Computed values

Task: estimate the HSEsol result for a (1 0 0)-oriented surface of CsPb2Cl5 (cesium lead chloride) (space group Immm, No. 71) (thickness t = 4.3 Å).
Answer: EA 2.35 eV

Task: estimate the GGA-PBEsol result for the Cu2SrSiS4(1 0 0) surface (space group I-42m, No. 121) (thickness t = 6.1 Å).
Answer: EA 3.43 eV

Task: estimate the HSEsol result for the (110) surface of ZrTiO4 (space group I41md) (4.7 Å film).
Answer: EA 3.40 eV

Task: estimate the LDA result for an ultrathin sheet of silicon monoarsenide.
Answer: EA 3.80 eV

Task: estimate the HSE result for a (0 1 0)-oriented surface of ZrTiTe3 (zirconium titanium telluride) (space group P21/m, No. 11) (thickness t = 7.6 Å).
Answer: EA 4.48 eV

Q: What does HSE give for a (11-20)-oriented surface of K4ZnSb2 (potassium zinc antimonide) (space group R-3m, No. 166) (thickness t = 8.9 Å)?
A: The EA is 2.45 eV.

Q: What does r²SCAN give for the ordered Ga0.2Al0.8N(1 0 0) surface (space group I-4, No. 82) (thickness t = 13.9 Å)?
A: The EA is 4.70 eV.

Task: estimate the LAK result for the (100) surface of KNa2VSe4 (space group I-42m) (11.2 Å film).
Answer: EA 4.47 eV

Q: What does HSE give for a (10-10)-oriented surface of Ca6Sn2O (calcium tin oxide) (space group P-3m1, No. 164) (thickness t = 11.9 Å)?
A: The EA is 3.14 eV.

Task: estimate the r²SCAN result for the (010) surface of Pb2SeTe (space group Pmn21) (12.6 Å film) (remark: doubtful: the cell's symmetry or starting geometry may have kept it from a lower structure).
Answer: EA 3.72 eV

Task: estimate the r²SCAN result for a (11-20)-oriented surface of WMo2AlN4 (tungsten molybdenum aluminum nitride) (space group P3m1, No. 156) (thickness t = 5.9 Å).
Answer: EA 3.75 eV

Task: estimate the r²SCAN result for the (0001) surface of In2Te (space group P-3m1) (5.5 Å film).
Answer: EA 3.40 eV

Q: What does GGA-PBEsol give for the (100) surface of RbCaCl3 (space group I4/mcm) (7.4 Å film)?
A: The EA is 2.01 eV.

Q: What does HSE06+D3 give for an ultrathin sheet of ZrSSe (space group Pmn21, No. 31) (3-layer) (remark: doubtful)?
A: The EA is 5.04 eV.

Q: What does r2SCAN+D3(BJ) give for the (010) surface of ScAgF4 (space group P21/c) (12.9 Å film)?
A: The EA is 3.87 eV.

Task: estimate the r²SCAN result for the MgSiPAs(0 1 0) surface (space group Cc, No. 9) (thickness t = 16.5 Å).
Answer: EA 4.25 eV